{"formula": "hexagonal Cr₄SiN₃", "sg": "#194", "xc": "DFT-PBEsol", "remark": "not the ground state; doubtful", "net magnetic moment μ [μB per atom]": 0.31}
{"formula": "PuPd3C", "sg": "Pm-3m", "xc": "DFT-PBEsol", "net magnetic moment μ [μB per atom]": 1.03}
{"formula": "trigonal Ag₂ReF₆", "sg": "#164", "xc": "OFR2", "net magnetic moment μ [μB per atom]": 0.33}
{"formula": "InMnGaCl6", "sg": "P312", "xc": "TASK", "net magnetic moment μ [μB per atom]": 0.56}
{"formula": "tetragonal Zr₂FeIr", "sg": "#123", "case": "uud state", "xc": "DFT (LDA)", "net magnetic moment μ [μB per atom]": 0.10}
{"formula": "monoclinic MnF₃", "sg": "#15", "case": "spiral magnetic structure, 90° turn angle", "xc": "vdW-DF-cx+U", "remark": "doubtful: it relaxed to a cell whose proportions differ from the given one's by over 8%", "net magnetic moment μ [μB per atom]": 0.00}
{"formula": "MnGeSe4", "sg": "C2/m", "case": "spins alternating (010) planes", "xc": "rVV10", "net magnetic moment μ [μB per atom]": 0.00}
{"formula": "FeNiF6", "sg": "R-3", "xc": "DFT-PBEsol", "net magnetic moment μ [μB per atom]": 0.75}